First-principles data

FeRh2In (Fm-3m), (110) surface, 8.7 Å film by HSE -> density of states within about 0.2 eV of the Fermi level 0.357 states/eV per atom, spin polarisation near the Fermi level -3.34 %, largest spin moment on one atom 3.711 μB
VSe2 (P63/mmc), neutral Se vacancy (site 2 of 2), 36-atom cell by PBEsol+DMFT -> largest lasting moment of a d shell in the paramagnet 0.880 μB, largest instantaneous moment of a d shell 1.990 μB
Co4 Fe4 Ni5 (No. 87) by GGA-PBEsol -> density of states within about 0.4 eV of the Fermi level 0.946 states/eV per atom, spin polarisation near the Fermi level -53.89 %, shear modulus (Hill average) 97.85 GPa, Young's modulus (Hill average) 256.1 GPa, elastic constant C11 311.6 GPa, elastic constant C12 171.6 GPa
Al16 Rh7 Ti6 (No. 225), Mn_{Ti}, on 1 of 6 sublattice sites by r²SCAN -> lattice constant a 12.03 Å, mean distance from the doped site to its 16 nearest neighbours 3.155 Å, change in volume per atom -0.472 %